Simulation summary

* In3Ga3As2Sb4 (space group C222), 2 + 2 superlattice: r2SCAN electronic density of states near the Fermi level (within about 0.4 eV) 0.387 states/eV per atom
* AlCoFeGaIr2Mn2 (space group Pmm2), SL with (m, n) = (1, 1): r2SCAN mass per unit volume 11.07 g cm⁻³, mean nearest-neighbour (NN) distance of gallium for a coordination number of 8 2.587 Å, mean nearest-neighbour (NN) distance of aluminum for a coordination number of 8 2.577 Å
* Br2Cl2LiTl (space group P21/m), SL with (m, n) = (2, 2): LDA bulk modulus K 23 GPa
* ordered Al0.5In0.5B2 (space group Pmmm), SL with (m, n) = (1, 1): PBEsol+SOC calculated band gap 0.0 eV